Calculated properties

We ran HSE06 on r²SCAN+rVV10 geometries on Pca2₁ ZrO₂ with Ca on 6.25% and Ta on 12.5% of the cation sites (zero stress, one Zr₂₆Ta₄Ca₂O₆₄ SQS supercell, coherent switching, oxygen moving across the cation planes, Pbcm pathway) (remark: not checked against measurements) and found that its polarization reversal barrier is 159.1 meV per formula unit.
We ran DD-PBE0 on HSE06 geometries on S on N's site next to a vacancy of N in wurtzite AlN (P63mc) (charge +1, spin 1/2, about C1 symmetry, nucleus: S with 4 Al at 2.21 to 2.27 Å, part of the defect, 2.27 Å from the atom with the most spin) (remark: the isotropic part lacks core polarization) and found that its isotropic component of the sulfur-33 hyperfine interaction is 2.12 MHz and its b(³³S) [A∥ = a + 2b] is 0.11 MHz.
When the Mn_Co + O_i defect complex in Co (Fm-3m, no. 225) (108-site cell, d_pair = 1.94 Å, 4 host neighbors in common, CN(O–Co) = 5) is calculated with r2SCAN meta-GGA (remark: the functionals find different magnetic states), the Mn magnetic moment is 3.43 Bohr magnetons and the O magnetic moment is 0.14 Bohr magnetons.
When the etch step (*Ge)2GeF2 + Cl2(g) → (*Ge)GeClF2 + *GeCl (Cl2 breaking the Ge-Ge back bond; once the site has reacted with 1 F2) on mono-F-terminated Ge(111), one F per top-layer Ge (1.25 nm² slab cell) is calculated with rev-vdW-DF2//r²SCAN+rVV10 (remark: r2SCAN+rVV10 missed its lab check on barriers; a lower path may exist; an adsorbed atom starts beneath the surface; other bonds change too), the energy barrier for the back reaction is 1.81 eV.